Calculations on a Bi dopant on a Pb site (Bi(Pb)) in MgPbF6 (space group R-3) (substitution level 1/4) with DFT-LDA yield a theoretical max. energy gap near EF of 3.994 eV and a theoretical E_LUMO − E_HOMO of 0.132 eV.
Calculations on a neutral Ga antisite on the Ni site (Ga(Ni)) in AgNi2GaF8 (space group Cmmm) (supercell size: 24 atoms) with r2SCAN50 (remark: doubtful) yield a theoretical max. energy gap near EF of 3.705 eV.